DFT results

PBEsol gives Au2Cu2Ni5 in Immm a magnetization M of 0.19 μB per atom. HSE06+D3(BJ) gives a sheet of V2SnPt2Se10 in Cm (1 layer) a magnetization M of 0.13 μB per atom. HSE06 gives Co3Ir in P-6m2 a magnetization M of 1.63 μB per atom. r2SCAN+SOC predicts that the (100) surface of Ni5Co4 in I4/mmm (thickness t = 7.4 Å) has a magnetization M of 1.25 μB per atom. r2SCAN gives CoGdSi3 in Fmm2 a magnetization M of 1.39 μB per atom. r2SCAN gives the (10-10) surface of FeBa3Sb2O6 in P-3m1 (thickness t = 5.0 Å) (remark: not the ground state) a magnetization M of 0.33 μB per atom. r2SCAN predicts that Mn2SrGe2 in Fmmm has a magnetization M of 1.59 μB per atom. r2SCAN predicts that the (100) surface of Au2GdSi2 in I4/mmm (thickness t = 6.3 Å) has a magnetization M of 1.50 μB per atom.